{"formula": "Si6 Ta1 W2(100) surface", "sg": "C2/m, No. 12", "case": "t_film = 4.0 Å", "xc": "DFT-r2SCAN", "work function Φ [eV]": 4.7}
{"formula": "RuNiAl3", "sg": "I4mm", "case": "(110) surface, 4.3 Å film", "xc": "DFT-r2SCAN", "work function Φ [eV]": 4.7}
{"formula": "Bi3 Sr1(111) surface", "sg": "Pm3̄m, No. 221", "case": "t_film = 8.6 Å", "xc": "vdW-DF-cx", "work function Φ [eV]": 3.6}
{"formula": "Ga2 K1 Zn2(100) surface", "sg": "P4/nmm, No. 129", "case": "t_film = 8.9 Å", "xc": "DFT (LDA)", "work function Φ [eV]": 3.3}
{"formula": "FeSe (iron selenide)", "case": "substitutional As on the Se site in a sheet, 12.5% As-doped", "xc": "DFT-PBE", "remark": "doubtful", "work function Φ [eV]": 4.5}
{"formula": "N1 Ru1 V1(100) surface", "sg": "I4̄m2, No. 119", "case": "t_film = 10.1 Å", "xc": "DFT-r2SCAN", "work function Φ [eV]": 4.2}
{"formula": "S2 Se1 Te1 Zr2", "case": "two-dimensional structure", "xc": "DFT-PBE", "work function Φ [eV]": 5.0}
{"formula": "Mo1 Pb2(0001) surface", "sg": "P6₄22, No. 181", "case": "t_film = 10.1 Å", "xc": "DFT-HSE06", "work function Φ [eV]": 3.7}
{"formula": "Nb1 Se4 W1", "sg": "C2/m, No. 12", "case": "two-dimensional structure, thickness 1 layer", "xc": "DFT (LDA)", "work function Φ [eV]": 5.7}
{"formula": "Ru (ruthenium)", "case": "film with its surfaces parallel to the (101̄0) planes, approximately 9 Å thick, with Co on the outermost Ru sites", "xc": "DFT (LDA)", "work function Φ [eV]": 5.3}
{"formula": "monoclinic copper(II) fluoride(010) surface", "sg": "P2₁/c, No. 14", "case": "t_film = 4.6 Å", "xc": "r2SCAN+D3(BJ)", "work function Φ [eV]": 7.3}
{"formula": "V2AlC MAX phase", "sg": "P63/mmc", "case": "(11-20) surface, 4.3 Å film", "xc": "DFT-r2SCAN", "work function Φ [eV]": 4.2}
{"formula": "Ge1 Si1 W1(100) surface", "sg": "Cmcm, No. 63", "case": "t_film = 4.6 Å", "xc": "DFT (LDA)", "work function Φ [eV]": 4.8}
{"formula": "Ag1 Al1 Cu1 Ni1(110) surface", "sg": "P4mm, No. 99", "case": "t_film = 8.2 Å", "xc": "DFT-PBE", "work function Φ [eV]": 4.4}
{"formula": "Al5 Fe2 Ni3(010) surface", "sg": "C2/m, No. 12", "case": "t_film = 5.9 Å", "xc": "DFT-PBEsol", "remark": "doubtful", "work function Φ [eV]": 4.9}
{"formula": "Heusler LiPd₂Ge(110) surface", "case": "t_film = 4.2 Å", "xc": "DFT-PBEsol", "work function Φ [eV]": 4.1}
{"formula": "Co1 Ir1 Si2(100) surface", "sg": "P2₁, No. 4", "case": "t_film = 9.2 Å", "xc": "RPBE", "work function Φ [eV]": 4.7}
{"formula": "Mo2 Te8 Ti1 W1", "sg": "Pm, No. 6", "case": "two-dimensional structure, thickness 1 layer", "xc": "PBE+D3(BJ)", "remark": "doubtful", "work function Φ [eV]": 4.8}
{"formula": "LaC2", "case": "(110) film, about 14 Å thick, with Ce for the outermost La", "xc": "DFT-r2SCAN", "work function Φ [eV]": 2.4}
{"formula": "Mn1 N1 Nb1(110) surface", "sg": "I4₁md, No. 109", "case": "t_film = 6.0 Å", "xc": "DFT-PBE", "work function Φ [eV]": 3.5}
{"formula": "TaN", "sg": "P63/mmc", "case": "(10-10) surface, 5.1 Å film", "expt.": "TaN (phase not stated): work function 4.3 eV (film, approximate, gate metal)", "xc": "DFT-PBE", "work function Φ [eV]": 4.5}
{"formula": "MoSeTe", "sg": "P63mc", "case": "sheet, 4 layers", "xc": "LDA+SOC", "remark": "doubtful", "work function Φ [eV]": 3.8}
{"formula": "PdIn2", "sg": "I4/mmm", "case": "(010) surface, 9.1 Å film", "xc": "DFT-PBEsol", "work function Φ [eV]": 4.4}
{"formula": "Hf1 Ta1 Te4", "sg": "P2/m, No. 10", "case": "two-dimensional structure, thickness 1 layer", "xc": "r2SCAN+D3(BJ)", "work function Φ [eV]": 4.5}
{"formula": "η-TiNi₃(0001) surface", "sg": "P6₃/mmc, No. 194", "case": "t_film = 18.5 Å", "xc": "DFT-r2SCAN", "work function Φ [eV]": 5.1}
{"formula": "MoN", "sg": "P63/mmc", "case": "(11-20) surface, 5.7 Å film", "expt.": "MoN (phase not stated): work function 5.33 eV (capacitor top electrode material)", "xc": "DFT-PBEsol", "work function Φ [eV]": 4.2}
{"formula": "As1 In3 Sb2(112̄0) surface", "sg": "P3̄m1, No. 164", "case": "t_film = 6.2 Å", "xc": "DFT-r2SCAN", "work function Φ [eV]": 4.3}
{"formula": "Co2 Ni1 Si6(100) surface", "sg": "I4/mmm, No. 139", "case": "t_film = 3.8 Å", "xc": "WC", "work function Φ [eV]": 4.7}
{"formula": "face-centered cubic cobalt(110) surface", "case": "t_film = 5.0 Å", "expt.": "Co (fcc, Fm-3m): work function 5 eV", "xc": "DFT-PBE", "work function Φ [eV]": 4.4}
{"formula": "NbMoCN", "sg": "P63mc", "case": "(11-20) surface, 5.9 Å film", "xc": "DFT-PBE", "work function Φ [eV]": 3.8}
{"formula": "ZrBrCl", "sg": "P4/nmm", "case": "(100) surface, 11.6 Å film", "xc": "PW91", "work function Φ [eV]": 3.9}
{"formula": "alpha-Sr₂VO₄(001) surface", "sg": "I4/mmm, No. 139", "case": "t_film = 6.3 Å", "xc": "DFT-r2SCAN", "work function Φ [eV]": 2.0}